Simulation summary

WC predicts that NaCl-type indium monoarsenide (+1.6% strain along the [110] axis, no transverse cell relaxation) has an average DOS within approximately ±0.2 eV of the Fermi level of 0.575 states/eV per atom and a Fermi velocity averaged over the Fermi surface of 8.350 10⁵ m/s.